{"compound": "3R-NbS2", "space_group": "R3m", "system": "+3% uniaxial strain along [11-20], other dimensions held", "method": "GFN1-xTB (tight binding)", "remark": "doubtful: it relaxed to a cell whose proportions differ from the given one's by over 8%", "N(E) within ~0.2 eV of EF [states/eV per atom]": 1.479, "Fermi velocity averaged over the Fermi surface [10⁵ m/s]": 1.099, "E_strain [meV per atom]": 5.133, "uniaxial stress (tension positive) [GPa]": 2.874}
{"compound": "hcp elemental cadmium", "space_group": "P63/mmc, #194", "system": "at 3 GPa", "method": "r2SCAN meta-GGA", "N(E) within ~0.2 eV of EF [states/eV per atom]": 0.242}